Calculated properties

Task: estimate the ωB97M-V//ωB97X-D3(BJ) result for dissociative electron capture by gaseous Pb(OH)3 to form the Pb(OH)2⁻ anion and neutral OH (remark: not checked against measurements).
Answer: thermochemical threshold E_th(0 K) 0.15 eV